Simulation summary

CdVO3Cl (space group Pnma), (100) surface
functional: r2SCAN+rVV10
E$_{surf}$: 0.2 J/m2

Pr$_{3}$RhTe$_{4}$(021) (space group Cc)
functional: r2SCAN+rVV10
E$_{surf}$: 0.8 J/m2

Al$_{7}$As$_{16}$BiGa$_{8}$(001) (space group I-42m)
functional: r2SCAN
E$_{surf}$: 0.8 J/m2

Cd14GeTe16 (space group P-42m), (104) surface
functional: r2SCAN+rVV10
remark: may be polar
E$_{surf}$: 0.4 J/m2

Fe$_{5}$Ni$_{3}$(104) (space group P4/mmm)
functional: r2SCAN
E$_{surf}$: 2.4 J/m2

Na(310) (space group P4$_{2}$/mnm)
functional: r2SCAN
E$_{surf}$: 0.2 J/m2
expt.: Na (Im-3m): mean surface energy = 0.28 J/m²

Cr$_{3}$O$_{5}$(110) (space group Cmcm)
functional: r2SCAN+rVV10
E$_{surf}$: 1.3 J/m2

C$_{2}$FeO$_{6}$Rb(0001) (space group R3)
functional: r2SCAN+U+rVV10
E$_{surf}$: 0.5 J/m2

InO$_{5}$TiY(103) (space group Pnma)
functional: r2SCAN
E$_{surf}$: 1.0 J/m2

La$_{2}$Pb$_{4}$SnTe$_{9}$(001) (space group C2/m)
functional: r2SCAN+rVV10
E$_{surf}$: 0.2 J/m2

N$_{5}$Th$_{4}$Ti(110) (space group Immm)
functional: r2SCAN
E$_{surf}$: 1.3 J/m2

AgBa$_{4}$F$_{4}$LiNa$_{2}$Te$_{4}$(101) (space group P222)
functional: r2SCAN+rVV10
E$_{surf}$: 0.6 J/m2

BrInSe(11-20) (space group R3m)
functional: r2SCAN+rVV10
E$_{surf}$: 0.4 J/m2

AgGaP$_{2}$S$_{6}$(100) (space group P2$_{1}$)
functional: r2SCAN+rVV10
remark: perhaps lowered by a distortion
E$_{surf}$: 0.4 J/m2

AgCu$_{2}$I$_{4}$Li(110) (space group I-42m)
functional: r2SCAN
E$_{surf}$: 0.1 J/m2

BaMn2Sb2 (space group I4/mmm), (103) surface
functional: r2SCAN+rVV10
E$_{surf}$: 0.6 J/m2